DFT results

clean Si(111)-2×2 with adatoms, band of the umbrella of SnH3 bonded to Si (one mode per cell) at the reacting site after the step SnH4(g) → SnH3* + H* (at an adatom and the nearest rest atom (bare Si and bare Si)), simulation cell of 1.5 nm²; GGA-PBEsol (remark: not checked against measurements; the product may have lower forms; rough, from few k-points); absolute IR intensity A per cell (E ∥ surface, both directions summed): 0.4 km/mol
amorphous SiO2 with 4.1 OH/nm², band of the Hf-N stretch of N bonded to two C and Hf (mixed with the skeletal bend at N bonded to two C and Hf; one mode per cell) at the reacting site after the step O-H* + O-Hf(C5H5)(NMe2)2* → (O)2Hf(C5H5)(NMe2)* + HNMe2 (earlier: HfCp(NMe2)3 binds at O-H and loses NMe2 as HNMe2), simulation cell of 1.5 nm²; GGA-PBEsol (remark: not checked against measurements; one small patch, and a learned potential made the glass; the product may have lower forms; less sure, as it couples to atoms that were held; rough, from few k-points); absolute IR intensity A per cell (E ∥ surface, both directions summed): 120 km/mol
a-Si3N4 with NH2 and NH surface densities of 4.3 and 4.3 nm⁻², band of the N-H stretch of hydrogen-bonded NH bonded to two Si (2 modes per cell), simulation cell of 1.2 nm²; GGA-PBEsol (remark: not checked against measurements; one small patch, and a learned potential made the glass; rough, from few k-points); absolute IR intensity A per cell (E ∥ surface, both directions summed): 1300 km/mol
hydroxylated monoclinic HfO2(-111) slab carrying 2.3 bridging and 2.3 terminal OH groups per square nanometer, band of the torsion of OH bonded to Hf (mixed with the Hf-O stretch of OH bonded to Hf; one mode per cell) at the reacting site before the step O-H* + SiMe3(NMe2) → O-SiMe3* + HNMe2, simulation cell of 1.3 nm²; GGA-PBEsol (remark: not checked against measurements; rough, from few k-points); absolute IR intensity A per cell (E ∥ surface, both directions summed): 41 km/mol